Simulation summary

PBE predicts that HgZnS2 (space group P3m1) has a lattice parameter a of 4.023 angstrom and a cell parameter along the c axis of 20.08 angstrom.